Calculated properties

crystal	space group	system	functional	remark	result
Ga1 K1 Se2	C2/c	-	PBEsol	-	static relative permittivity 8.7
delta-Al3Ni2	P-3m1	+0.75% shear strain between [0001] and [11-20]	MEAM (force field)	-	E(ε) − E(0) 0.103 meV atom⁻¹; tangential stress 0.310 GPa
Ca1 Hf1 Na2 Te4	P2/m	-0.8% biaxial strain in the (001) plane	MN15-L	-	theoretical E_gap 0.45 eV
SmCu2Ge2	I4/mmm	-	rMS-RPBEl	not the ground state	volume per atom 17.5 Å^3/atom
Ba2SeH2	I4/mmm	+1% biaxial strain in the (100) plane	PET-OMat-S+D3(BJ) (machine-learned potential)	-	volume per atom 24.2 Å^3/atom
Pd2 Pt1	Cmcm	-	r2SCAN-L	-	N(E) within ~0.2 eV of EF 2.010 states/eV per atom
Ba2 O1 Po1	P4/nmm	-	r2SCAN	-	conduction-band effective mass 0.36 mₑ
La1 S2 Tl1	R-3m	-	r2SCAN	-	lowest q = 0 optical phonon frequency ν_opt (minus sign if imaginary) 41.80 cm⁻¹; lattice thermal conductivity (κxx + κyy + κzz)/3 at room temperature 1.496 W/m·K; lattice thermal conductivity κ⊥ (normal to c) at room temperature 1.794 W/m·K; c-axis phonon thermal conductivity κph at room temperature 0.900 W/m·K; average κL at room temperature (isotopically pure) 1.500 W/m·K